Simulation summary

At the r²SCAN level, intermetallic Zr2Rh3Cd (P-3m1) shows an unscreened plasma energy of the conduction electrons of 4.15 eV, a lowest principal unscreened plasma frequency of 3.69 eV, a first (lowest) plasmon energy of 13.07 eV, a solar-weighted absorptance of an optically thick sample of 48 %, a visible light transmission (VLT) through a 10 nm film of 29 % and a hyperbolic spectral bandwidth Δ(ħω) of 0.00 eV.
According to r²SCAN, intermetallic Nb4V2Mo3 (P-3m1) has an unscreened plasma energy of the conduction electrons of 5.66 eV, a lowest principal unscreened plasma frequency of 5.42 eV, a first (lowest) plasmon energy of 10.94 eV, a plasmonic figure of merit −ε′/ε″ at 633 nm of 0.07, a solar-weighted absorptance of an optically thick sample of 33 % and a visible light transmission (VLT) through a 10 nm film of 16 %.
According to r²SCAN, the platinum boride Pt5B2 (C2/c) has an unscreened plasma energy of the conduction electrons of 3.64 eV, a lowest principal unscreened plasma frequency of 3.30 eV, a first (lowest) plasmon energy of 22.80 eV, a plasmonic figure of merit −ε′/ε″ at 633 nm of 0.24, a solar-weighted absorptance of an optically thick sample of 39 % and a visible light transmission (VLT) through a 10 nm film of 26 %.
According to r²SCAN, intermetallic CaPtGa2 (Cmcm) has an unscreened plasma energy of the conduction electrons of 5.32 eV, a lowest principal unscreened plasma frequency of 4.22 eV, a first (lowest) plasmon energy of 13.59 eV, a plasmonic figure of merit −ε′/ε″ at 633 nm of 0.13, a solar-weighted absorptance of an optically thick sample of 40 % and a visible light transmission (VLT) through a 10 nm film of 30 %.
According to r²SCAN, intermetallic NbMo2 (Fmmm) has an unscreened plasma energy of the conduction electrons of 7.87 eV, a lowest principal unscreened plasma frequency of 7.61 eV, a first (lowest) plasmon energy of 11.12 eV, a plasmonic figure of merit −ε′/ε″ at 633 nm of 0.12, a solar-weighted absorptance of an optically thick sample of 32 % and a visible light transmission (VLT) through a 10 nm film of 14 %.
At the r²SCAN level, intermetallic Li6Au5Zn (C2/m) shows an unscreened plasma energy of the conduction electrons of 6.84 eV, a lowest principal unscreened plasma frequency of 6.08 eV, a first (lowest) plasmon energy of 7.67 eV, a plasmonic figure of merit −ε′/ε″ at 633 nm of 2.1, a solar-weighted absorptance of an optically thick sample of 18 % and a visible light transmission (VLT) through a 10 nm film of 36 %.
At the r²SCAN level, intermetallic Ca6Ag5Ga (Cmmm) shows an unscreened plasma energy of the conduction electrons of 4.51 eV, a lowest principal unscreened plasma frequency of 4.04 eV, a first (lowest) plasmon energy of 7.08 eV, a plasmonic figure of merit −ε′/ε″ at 633 nm of 1.3, a solar-weighted absorptance of an optically thick sample of 29 % and a visible light transmission (VLT) through a 10 nm film of 54 %.
According to r²SCAN, BaMg11Ag (C2/m) has an unscreened plasma energy of the conduction electrons of 4.20 eV, a lowest principal unscreened plasma frequency of 3.71 eV, a first (lowest) plasmon energy of 10.10 eV, a plasmonic figure of merit −ε′/ε″ at 633 nm of 1.4, a solar-weighted absorptance of an optically thick sample of 20 % and a visible light transmission (VLT) through a 10 nm film of 24 %.
At the r²SCAN level, LaIrGa5 (P4/mmm) shows an unscreened plasma energy of the conduction electrons of 4.92 eV, a lowest principal unscreened plasma frequency of 4.00 eV, a first (lowest) plasmon energy of 13.79 eV, a plasmonic figure of merit −ε′/ε″ at 633 nm of 0.19, a solar-weighted absorptance of an optically thick sample of 40 % and a visible light transmission (VLT) through a 10 nm film of 25 %.
According to r²SCAN, intermetallic TiPtGa2 (P4/mmm) has an unscreened plasma energy of the conduction electrons of 5.11 eV, a lowest principal unscreened plasma frequency of 4.67 eV, a first (lowest) plasmon energy of 16.40 eV, a solar-weighted absorptance of an optically thick sample of 43 %, a visible light transmission (VLT) through a 10 nm film of 25 % and a hyperbolic spectral bandwidth Δ(ħω) of 0.00 eV.
According to r²SCAN, monoclinic Nb6C5 has an unscreened plasma energy of the conduction electrons of 3.74 eV, a lowest principal unscreened plasma frequency of 3.37 eV, a first (lowest) plasmon energy of 23.03 eV, a plasmonic figure of merit −ε′/ε″ at 633 nm of 0.10, a solar-weighted absorptance of an optically thick sample of 40 % and a visible light transmission (VLT) through a 10 nm film of 20 %.
At the r²SCAN level, Y5SeS4 (C2/m) shows an unscreened plasma energy of the conduction electrons of 5.24 eV, a lowest principal unscreened plasma frequency of 4.51 eV, a first (lowest) plasmon energy of 2.97 eV, a transparency bandwidth above the plasmon resonance of 0.00 eV, a plasmonic figure of merit −ε′/ε″ at 633 nm of 3.0 and a solar-weighted absorptance of an optically thick sample of 25 %.